Calculated properties

Calculations on a Bi substitutional on Sn (Bi_{Sn}) in rutile SnO2 in P42/mnm (spin magnetic moments of 0 and 1 μB in charge states +1 and 0, respectively) with DD-r2SCAN (remark: from an extrapolated curve; such values missed their lab check) yield a relaxation energy in charge state 0, from the equilibrium geometry of charge state +1 of 1.00 eV and a Huang-Rhys parameter for charge state 0, from the relaxed geometry of charge state +1 of 16.

Calculations on P on Si's site next to interstitial H in α-quartz SiO2 in P3221 (net spin 1 μB at charge -1 and 0 μB at charge -2, in a metastable form at charge -2) with HISS (remark: one charge is never the lowest (negative U); a lower electronic state was found; the pair isn't bound at some charges; such values missed their lab check) yield a relaxation energy in charge state -1, from the equilibrium geometry of charge state -2 of 2.76 eV and a relaxation energy in charge state -2, from the equilibrium geometry of charge state -1 of 2.41 eV.

With DFT-HSE06, we obtain for an Al substitutional on Si (Al_{Si}) in O4 Si1 Zr1 in I41/amd (spin magnetic moments of 1 and 0 μB in charge states 0 and -1, respectively) (remark: the same atoms are lower as another defect; from an extrapolated curve; such values missed their lab check) a relaxation energy in charge state 0, from the equilibrium geometry of charge state -1 of 1.07 eV and a Huang-Rhys parameter for charge state 0, from the relaxed geometry of charge state -1 of 25.

Calculations on a substitutional Sb atom neighboring a substitutional Bi atom (Sb_{Si}–Bi_{Si}) in Si (spin magnetic moments of 1 and 0 μB in charge states +1 and 0, respectively) with DD-r2SCAN (remark: it has rearranged away from the named sites; the pair isn't bound at some charges; such values missed their lab check) yield a relaxation energy in charge state +1, from the equilibrium geometry of charge state 0 of 0.41 eV.